First-principles data

DFT-LDA gives tetragonal PtNiPd4Ru2Ge4 (No. 121) (remark: doubtful: it includes the strain energy of another functional's geometry) a RuPd2NiGe2–RuPd2PtGe2 mixing energy (P-4m2 endmembers as reference) of 10.52 meV/atom.